DFT results

[DFT-r2SCAN] monoclinic Mn-Au compound Mn3Au5 (#12): largest atomic moment = 4.28 μB, magnetisation = 0.00 T, size of the spin polarisation at Fermi level = 0.00 %, lead of parallel spins over the best other order = -87 meV per magnetic atom
[DFT-r2SCAN] orthorhombic V-Al compound VAl (#65): largest atomic moment = 1.55 μB, magnetisation = 0.00 T, size of the spin polarisation at Fermi level = 0.00 %, lead of parallel spins over the best other order = -58 meV per magnetic atom
[r2SCAN+U] triclinic Cu2MgO8P2 (#2): largest atomic moment = 0.75 μB, magnetisation = 0.00 T, lead of parallel spins over the best other order = -7 meV per magnetic atom
[DFT-r2SCAN] tetragonal barium iron arsenide BaFe2As2 (#139): largest atomic moment = 2.91 μB, magnetisation = 0.00 T, size of the spin polarisation at Fermi level = 0.00 %, lead of parallel spins over the best other order = -279 meV per magnetic atom [lab value: ordered moment 0.87 μB (for Fe)]
[DFT-r2SCAN] tetragonal Cr-Mn-Ga compound Cr3MnGa2 (#99) (remark: the magnetic order is undecided): largest atomic moment = 3.47 μB, magnetisation = 0.07 T, size of the spin polarisation at Fermi level = 12 %
[DFT-PBEsol] cubic Hf-Ni-Zn compound HfNi12Zn3 (#229): largest atomic moment = 0.30 μB, magnetisation = 0.21 T, size of the spin polarisation at Fermi level = 58 %, lead of parallel spins over the best other order = 8 meV per magnetic atom
[r2SCANh] rhombohedral vanadium molybdenum oxide V3MoO6 (#146): largest atomic moment = 1.55 μB, magnetisation = 0.00 T, lead of parallel spins over the best other order = -93 meV per magnetic atom
[r2SCAN+U] Al9CrO12(BO3)2 (P1) (remark: the magnetic order is undecided): largest atomic moment = 2.40 μB, magnetisation = 0.11 T, lead of parallel spins over the best other order = 0.0 meV per magnetic atom